Simulation summary

amorphous 5:1:6 indium-gallium-zinc oxide, O atom (bonded to 1 In, 1 Ga and 2 Zn; 2.99 Å from the defect) at an O vacancy (charge +2; the missing O was bonded to 1 In, 1 Ga and 2 Zn; nearest metals Zn at 1.9 Å, Zn at 2.2 Å, Ga at 2.4 Å, In at 2.6 Å and Zn at 3.1 Å) by r2SCAN (remark: such values missed their lab check; a learned potential made the glass) → NQCC C_Q for ¹⁷O -1.81 MHz, quadrupolar asymmetry parameter ηQ 0.40